RPBE gives cubic Nb (space group Im-3m) a lattice constant a of 3.328 Å. Experimentally, it has a = 3.3 Å (bcc, 273 K).
GGA-PBE gives orthorhombic ScGdO₃ a formation energy of -3.50 eV/atom.